Calculated properties

Crystal	Symmetry	Functional	Result
Rb2CoO3	No. 64	r2SCAN+U	electron effective mass along the a axis 8.7 mₑ
Ca5P4	No. 64	DFT (r2SCAN)	me*[001] 0.61 mₑ; electron m* (∥ b) 0.71 mₑ; electron effective mass along the a axis 26 mₑ
AgPuTe2	No. 113	r2SCAN+rVV10	me* in the ab plane 4.2 mₑ; me*[001] 4.9 mₑ
KLaPuCl6	No. 163	r2SCAN+rVV10	me* in the ab plane 22 mₑ
C2H10O3S	P21/c	r2SCAN+rVV10	electron m* (∥ b) 2.2 mₑ; electron effective mass me* at 4° from a 2.5 mₑ; electron effective mass at 4° from the normal to the ab plane 3.6 mₑ
Cs2NaCaBr5	No. 36	r2SCAN+rVV10	electron effective mass along the a axis 0.34 mₑ; electron m* (∥ b) 0.51 mₑ; me*[001] 0.53 mₑ
Ag2In2SnS6	No. 12	DFT (r2SCAN)	electron m* (∥ b) 0.47 mₑ; electron effective mass me* at 4° from a 0.59 mₑ; electron effective mass at 4° from the normal to the ab plane 1.4 mₑ
Ba2Ag2TeSF2	No. 99	DFT (r2SCAN)	me* in the ab plane 0.36 mₑ; me*[001] 0.45 mₑ